{"formula": "InGaZnO4", "sg": "P2/m", "case": "Zn on Ga's site next to interstitial H, with its cations ordered, in its lowest form at each charge", "xc": "HSE06 hybrid DFT", "remark": "the supercell may bias an open shell's anisotropy; not checked against measurements", "lowest principal value of the elastic dipole (positive if it expands the crystal) (charge +1, Fermi level at the valence band top) [eV]": 6.8, "middle principal value of the elastic dipole (positive if it expands the crystal) (charge +1, Fermi level at the valence band top) [eV]": 8.0, "highest principal value of the elastic dipole (positive if it expands the crystal) (charge +1, Fermi level at the valence band top) [eV]": 14.0}
{"formula": "F-decorated O vacancy near the interface of amorphous HfO₂ on amorphous SiO₂", "case": "in the amorphous HfO₂, 1.2 Å away from interface 1", "xc": "HSE06 hybrid DFT", "remark": "one site in one model", "net spin moment (charge state +1) [μB]": 0.00, "length of the F atom's shortest bond, to Hf (charge state +1) [Å]": 2.134, "intrinsic atomic orbital (IAO) charge of the F atom (charge state +1) [e]": -0.51}
{"formula": "2H-aluminum nitride", "case": "Si_Al center, charge -1, atom: Si with 3 N at 1.80 to 1.82 Å and 2 Al at 2.45 Å, part of the defect", "xc": "r2SCAN meta-GGA", "Bader charge of Si (ground state) [e]": 1.60}
{"formula": "H-Si(100) surface (2×1, 1 H on each dimer atom)", "case": "etch step (*Si)2(*SiH)Si(OCH3) + H2O(g) → (*Si)2Si(OCH3)(OH) + *SiH2 (H2O breaking the Si-Si dimer bond), A_cell = 1.18 nm²", "xc": "transition-state theory on HSE06-D3(BJ)//r²SCAN+rVV10", "remark": "r2SCAN+rVV10 missed its lab check on barriers", "log10 of the rate of crossing the barrier in s⁻¹ (from the gas at 1 Torr, per free site, 25 °C)": -15.8, "log10 of the rate of crossing the barrier in s⁻¹ (from the gas at 1 Torr, per free site, 250 °C)": -8.0, "log10 of the rate of crossing the barrier in s⁻¹ (from the gas at 1 Torr, per free site, 600 °C)": -3.6, "log10 of the rate constant of crossing the barrier in s⁻¹ (from the adsorbed state, 25 °C)": -10.3, "log10 of the rate constant of crossing the barrier in s⁻¹ (from the adsorbed state, 250 °C)": -0.8, "log10 of the rate constant of crossing the barrier in s⁻¹ (from the adsorbed state, 600 °C)": 4.3}
{"formula": "alpha-alumina", "sg": "R3̄c", "case": "Mg_Al-F_O pair, energetically preferred configuration in each charge state", "xc": "r2SCAN meta-GGA", "remark": "the pair may not be bound; one charge would lose its carrier to a band; not checked against measurements", "transition level above valence band (0/-2) [eV]": 7.22, "pressure coefficient of the transition level's height above the valence band (0/-2) [meV/GPa]": 21, "pressure coefficient of the transition level's depth below the conduction band (0/-2) [meV/GPa]": 29}
{"formula": "polar Pca2₁ HfO₂ with cation-site fractions of 12.5% Sc and 12.5% Nb", "case": "0 GPa, one Hf₂₄Sc₄Nb₄O₆₄ quasirandom supercell, lowest of the unconstrained ferroelectric switching paths found, 32 formula units", "xc": "r²SCAN+rVV10", "remark": "not checked against measurements", "switching barrier [meV per formula unit]": 51.7}
{"formula": "α-quartz silica", "case": "Cuᵢ-C_Si pair, charge 0, spin 1/2, about C2 symmetry, nucleus: Si with 4 O at 1.58 to 1.63 Å, 3.09 Å from the atom with the most spin, mean of 2 alike", "xc": "r²SCAN on HSE06 geometries", "net spin on the atom (in its Voronoi cell) [electrons]": 0.003}
{"formula": "gas-phase reaction Ag(hfac)(CO) → Ag(hfac) + CO", "case": "hfac: hexafluoroacetylacetonato", "xc": "a collision-limit estimate on PBE0-D3(BJ)", "remark": "not checked against measurements", "log10 of an upper bound on the high-pressure rate constant in s⁻¹ (200 °C)": 5.8, "log10 of an upper bound on the high-pressure rate constant in s⁻¹ (300 °C)": 7.9, "log10 of an upper bound on the high-pressure rate constant in s⁻¹ (400 °C)": 9.3}
{"formula": "vacuum-separated HfO₂ (101) slab containing 6 cation planes and constructed from the tetragonal structure (space group P42/nmc)", "case": "planes indexed in a 3.6 Å × 3.6 Å × 5.2 Å cell, no surface passivation, 2 substitutional Dy (Hf site, top cation layer) and 1 vacant O site per 45 Å² cell", "xc": "LDA on r²SCAN+rVV10 geometries", "remark": "the same calculation in r2SCAN+rVV10 missed its lab check; the doped film is only metastable; the doped film is only metastable with the dopants in the middle", "segregation energy from the film's middle (negative if favorable) [eV per Dy]": -0.592}
{"formula": "amorphous multicomponent oxide with In, Ga and Zn cations in a mole ratio of 2:1:3", "case": "In atom (bonded to 6 O; 3.68 Å from the defect) at interstitial H (charge -1; as H on metal; nearest metals Zn at 1.6 Å, Zn at 1.7 Å, In at 2.9 Å, In at 3.1 Å and Zn at 3.3 Å)", "xc": "r2SCAN meta-GGA", "remark": "not checked against measurements; a learned potential made the glass; usually not the lowest form at this charge; without the cell's charged background, about 0.2 eV higher per unit of positive charge; with the core hole its sign may differ", "initial-state In 1s binding-energy shift (relative to its element's mean in the defect-free film) [eV]": 0.13, "initial-state In 1s binding-energy shift (relative to the same atom without the defect) [eV]": 0.13}
{"formula": "the gas-phase dissociative ionization e⁻ + AlMe3(NCMe) → AlMe3 + MeCN⁺ + 2 e⁻", "case": "NCMe: acetonitrile", "xc": "B2GP-PLYP-D3(BJ)//ωB97X-D3(BJ)", "remark": "not checked against measurements", "thermochemical threshold energy at 0 K [eV]": 12.80}
{"formula": "a-SiOC (9 at.% C, H-free, Si₄₂C₁₀O₆₄ supercell)", "case": "reaction Si-C + NH3 → Si-NH2 + H-C of one molecule with one Si-C bond, for a single site chosen for its low-energy transition state, bond length 2.05 Å, the Si under attack bound to 2 O and 2 C and the departing C to 4 Si, Si–C–Si angles to the bond 100°, 101° and 113°", "xc": "PBE0-D3(BJ) on r²SCAN+rVV10 geometries", "remark": "the glass is a bond-switching model", "calculated gap of the cell at Γ (before the molecule comes) [eV]": 6.71, "calculated gap of the cell at Γ (with the molecule beside it, before it reacts) [eV]": 6.45, "calculated gap of the cell at Γ (at the transition state) [eV]": 5.59, "calculated gap of the cell at Γ (in the product) [eV]": 6.59}
{"formula": "hydroxylated monoclinic ZrO₂(1̄11) facet bearing 4.5 bridging OH groups per square nanometer", "case": "reaction O-[C4H12NSi]* + Ru(EtCp)2 → O-Ru(EtCp)* + [C4H12NSi]EtCp* (Ru(EtCp)2 = bis(ethylcyclopentadienyl)ruthenium) at a full inhibitor layer of bis(dimethylamino)dimethylsilane (bound by SiMe2(NMe2)2 + H* → SiC4H12N* + C2H7N; 2.3 per nm²), less one molecule per cell,, 10 Pa gas pressure, 1.33 nm² cell", "xc": "transition-state theory on HSE06-D3(BJ)//r²SCAN+rVV10", "remark": "not checked against measurements; from a constrained structure, not a true saddle; with estimated vibrations", "log10 of the rate constant of the reaction from the adsorbed state in s⁻¹ (250 °C)": -57.1}
{"formula": "a-Ga-Zn-O (cation ratio Ga:Zn = 1:1)", "case": "O atom (bonded to 2 Ga and 1 Zn; to 2 Ga and 2 Zn without the defect; 2.59 Å from the defect) at an O vacancy holding two H (charge 0; as two H on metals; the missing O was bonded to 2 Ga and 1 Zn; nearest metals Ga at 1.8 Å, Zn at 1.9 Å, Ga at 2.2 Å, Zn at 3.2 Å and Ga at 3.2 Å)", "xc": "LAK on r²SCAN geometries", "remark": "such values missed their lab check; a learned potential made the glass", "quadrupole coupling C_Q of ¹⁷O [MHz]": 4.35}
{"formula": "nitrogen vacancy near the interface of (0001)-oriented GaN with Al₂O₃", "case": "1.5 Å into the GaN from interface 1, the Ga face, (0001), of GaN against Al2O3, total charge +1, reaction: the N vacancy + H2 → 2 H on its cations", "xc": "r²SCAN + transition-state theory with a kT/h prefactor", "remark": "one path at one site in one model; not checked against measurements", "log10 of the zero-point-corrected forward rate per second (at 125 °C)": 3.8, "log10 of the zero-point-corrected forward rate per second (at 400 °C)": 7.7, "log10 of the zero-point-corrected reverse rate per second (at 125 °C)": -9.3, "log10 of the zero-point-corrected reverse rate per second (at 400 °C)": 0.0}
{"formula": "cubic boron phosphide", "case": "O_P center", "xc": "r²SCAN with HSE06 band edges", "remark": "such peaks were too low in GaN; this method missed its lab check on levels", "emission peak if radiative (electron capture at charge +1) [eV]": 1.09}
{"formula": "bare Cu(111)", "case": "reaction C5H4N* + H2O → pyridine + OH* at a full inhibitor layer of pyridine (bound by pyridine → C5H4N* + ½ H2; 4.7 per nm²), 1.48 nm² cell", "xc": "RPBE//r²SCAN+rVV10", "remark": "r2SCAN+rVV10 missed its lab check on layers' densities and losses", "reaction energy (from the separated reactants to the adsorbed products) [eV]": 0.14, "reaction energy (from the separated reactants to the separated products) [eV]": -1.06, "desorption energy of the gaseous product [eV]": -1.19}
{"formula": "the gas-phase ion-pair formation e⁻ + EtC≡CEt → CH3CH2CC⁻ + C2H5⁺ + e⁻", "case": "parent molecule: 3-hexyne", "xc": "CCSD(T)//ωB97X-D3(BJ)", "remark": "not checked against measurements", "thermochemical threshold energy at 0 K [eV]": 10.56}
{"formula": "gaseous WOCl2", "case": "name: dichlorooxotungsten", "xc": "binary-encounter-Bethe (BEB) theory on Hartree-Fock orbitals with an ωB97M-V threshold", "remark": "not checked against measurements; Hartree-Fock's electronic state may differ from DFT's; a ground state's spin is unsure", "peak total electron-impact ionization cross section [Å²]": 11.1, "electron energy at the peak of the ionization cross section [eV]": 78}
{"formula": "otherwise H-covered Ge(001)-2×1, with its top layer of Si", "case": "band of the bend of SiH bonded to two Ge (the higher in wavenumber of 2 such; one mode per cell) at the reacting site after the step Cl* + H* → HCl(g) (with both atoms from the first of two neighbouring top atoms that aren't dimerised (SiH-Cl and SiH-H); each site atom also has an outer H), 2.6 nm² cell", "xc": "r²SCAN+rVV10", "remark": "not checked against measurements; this method's intensities are noisy on Si and Ge, and weak ones by twofold or more; the product may have lower forms", "infrared intensity (per cell, field normal to the surface) [km/mol]": 0.3}
{"formula": "reaction of Ga(C₂H₅)₃ with N₂H₄ to form Ga(NH₂NH)(C₂H₅)₂ and C₂H₆ in the gas phase", "xc": "transition-state theory with Eckart tunneling on PW6B95-D3(BJ)//ωB97X-D3(BJ)", "remark": "the same calculation in ωB97M-V missed its lab check on rates", "log10 of the rate constant in cm³ molecule⁻¹ s⁻¹ (100 °C, high-pressure limit)": -22.9, "log10 of the rate constant in cm³ molecule⁻¹ s⁻¹ (200 °C, high-pressure limit)": -21.2, "log10 of the rate constant in cm³ molecule⁻¹ s⁻¹ (300 °C, high-pressure limit)": -20.1, "log10 of the rate constant in cm³ molecule⁻¹ s⁻¹ (400 °C, high-pressure limit)": -19.2}
{"formula": "polar orthorhombic (Pca21) HfO2 with Sn on 6.25% of the cation sites and uncompensated vacancies on 1.56% of the O sites", "case": "stress-free, one quasi-random Hf30Sn2O63 cell, single domain, axis 1 the long one and 3 along the polarization as counted from fluorite", "xc": "HSE06 hybrid DFT", "remark": "not checked against measurements", "elastic constant C11 [GPa]": 324, "elastic constant C22 [GPa]": 392, "elastic constant C33 [GPa]": 388, "elastic constant C23 [GPa]": 121, "elastic constant C13 [GPa]": 82, "elastic constant C12 [GPa]": 118}
{"formula": "amorphous SiBCN with 8 at.% H (Si₂₈B₂₄N₅₄C₈H₁₀ model)", "case": "one NH3 molecule, energetically preferred site in one glass model, centered 1.88 Å from the nearest atom of the unperturbed network, closest approach N–B at 1.57 Å, guest at rest", "xc": "r²SCAN+rVV10", "remark": "the glass is a bond-switching model; for the intact gas, which may also react with the glass", "harmonic wavenumber of the guest with the glass held still (highest mode) [cm-1]": 3510, "harmonic wavenumber of the guest with the glass held still (2nd highest mode) [cm-1]": 3220, "harmonic wavenumber of the guest with the glass held still (3rd highest mode) [cm-1]": 3070, "harmonic wavenumber of the guest with the glass held still (4th highest mode) [cm-1]": 1630, "harmonic wavenumber of the guest with the glass held still (5th highest mode) [cm-1]": 1570, "harmonic wavenumber of the guest with the glass held still (6th highest mode) [cm-1]": 1390}
{"formula": "low-k organosilicate glass (SiCOH) with a 2:3 CH3:Si ratio (Si₂₇C₁₈O₄₅H₅₄ supercell)", "case": "one CH4 molecule, static geometry at the minimum-energy site of one simulation cell, centre 1.04 Å from the closest atom of the guest-free glass, closest contact H···H = 2.46 Å", "xc": "r²SCAN+rVV10", "remark": "the glass is a bond-switching model", "harmonic wavenumber of the guest with the glass held still (13th highest mode) [cm-1]": 140, "harmonic wavenumber of the guest with the glass held still (14th highest mode) [cm-1]": 100, "harmonic wavenumber of the guest with the glass held still (15th highest mode) [cm-1]": 80}
{"formula": "*SiHCl₂ → *SiCl₂ + *H on the Ni/Si-terminated NiSi(111) facet", "xc": "r²SCAN+rVV10//rev-vdW-DF2", "remark": "the same calculation in rev-vdW-DF2 missed its lab check", "activation barrier from the adsorbed reactant [eV]": 0.34}
{"formula": "Mo(CH₃C(CH₂)(CH₃)N)(ads) on Mo(110)", "xc": "rev-vdW-DF2", "remark": "this method missed its lab check", "formation energy (against Mo(s), CH4(g), NH3(g) and H2(g)) [eV]": 2.41}
{"formula": "amorphous Ga₂O₃", "case": "Ga atom (bonded to 4 O at 1.82 to 1.89 Å) (the higher in coupling of 2 such), pristine, quenched model 3", "xc": "r2SCAN meta-GGA", "remark": "such values missed their lab check; a learned potential made the glass", "quadrupole coupling C_Q of ⁷¹Ga [MHz]": 24.2, "field-gradient asymmetry η": 0.60}
{"formula": "β-Si3N4(0001) with 6.0 NH2 and 6.0 NH per nm²", "case": "gain peak (mostly the N-H stretch of hydrogen-bonded NH bonded to two Si) in the infrared difference spectrum (after less before, reacting groups only, field normal to the surface, 20 cm-1 line width) of the step N-H* + SiMe2(NMe2)2 → N-SiMe(NMe2)2* + CH4, 1.5 nm² cell", "xc": "r²SCAN+rVV10", "remark": "not checked against measurements; the product may have lower forms", "infrared intensity gained (per cell, as that of one line of the same height) [km/mol]": 41}
{"formula": "gaseous GeMe3(dmae)", "case": "name: (2-dimethylaminoethoxy)trimethylgermane", "xc": "ωB97M-V//ωB97X-D3(BJ)", "change in the cation's energy on relaxing from the neutral's geometry [eV]": -1.07}
{"formula": "OH-terminated wz-CoO(0001), 5.7 bridge-bonded OH per nm², a model for cobalt's native oxide", "case": "reaction Ru(EtCp)2 → C14H17Ru* + H* (by C-H scission; Ru(EtCp)2 = bis(ethylcyclopentadienyl)ruthenium) at a full inhibitor layer of aniline (bound by aniline + OH* → C6H6N* + H2O; 3.6 per nm²), in-plane cell area 1.40 nm²", "xc": "r²SCAN+rVV10", "remark": "an unconfirmed saddle", "reacting H-O distance at the transition state [Å]": 1.15, "reacting C-Co distance at the transition state [Å]": 2.18, "reacting C-H distance at the transition state [Å]": 1.52, "reacting O-Co distance at the transition state [Å]": 2.75}
{"formula": "NH₂* → NH* + H* over Ru(0001) with a NH precoverage of 5.9 per nm²", "case": "slab cell with a surface area of 1.02 nm²", "xc": "harmonic transition-state theory on rev-vdW-DF2", "remark": "this method missed its lab check on clean surfaces' barriers; counts from the reactant's rearranged layer", "log10 of the backward rate constant in s⁻¹ (300 °C, per site at unit coverages)": 1.7}
{"formula": "gas-phase reaction CH3CH(CH3)OH → CH3CHCH2 + H2O", "xc": "transition-state theory on ωB97M-V//PBE0-D3(BJ) with Lindemann falloff", "remark": "this method missed its lab check on main-group rates", "log10 of the rate constant in s⁻¹ (300 °C, in 100 Pa of N2)": -10.9}